Calculated properties

orthorhombic ZnSiO3 (zinc metasilicate) in No. 72 (-1% uniaxial strain parallel to [001]) was studied in DFT (r2SCAN), where its lattice parameter along the a axis equals 9.375 Å, its b lattice parameter equals 10.96 Å, its c-axis length equals 5.420 Å, its density equals 3.373 g cm⁻³, its average distance from each atom to its closest neighbor equals 1.681 Å and its smallest first-neighbour distance of silicon equals 1.617 Å. In experiments on unstrained ZnSiO3 (amorphous), the density is 3.86 g/cm³ (glass).

orthorhombic CdSnO2 in No. 31 (+0.75% uniaxial strain parallel to [010]) was studied in r2SCAN+rVV10, where its lattice parameter along the a axis equals 3.263 Å, its b lattice parameter equals 11.38 Å, its c-axis length equals 3.347 Å, its density equals 7.032 g cm⁻³, its average distance from each atom to its closest neighbor equals 2.246 Å and its smallest first-neighbour distance of tin equals 2.161 Å.

monoclinic In4S2Se3Te in No. 6 (pressurized to 1.5 GPa) was studied in r2SCAN+D3(BJ), where its lattice parameter along the a axis equals 6.906 Å, its b lattice parameter equals 3.910 Å, its c-axis length equals 9.403 Å, its density equals 5.807 g cm⁻³, its average distance from each atom to its closest neighbor equals 2.577 Å and its smallest first-neighbour distance of selenium equals 2.553 Å.

rhombohedral Ge3Si4C3 in No. 160 was studied in DFT (r2SCAN), where its lattice parameter along the a axis equals 3.434 Å, its c-axis length equals 44.03 Å, its density equals 4.058 g cm⁻³, its average distance from each atom to its closest neighbor equals 1.991 Å, its smallest first-neighbour distance of germanium equals 2.089 Å and its first-shell Ge bond distance (max.) equals 2.419 Å.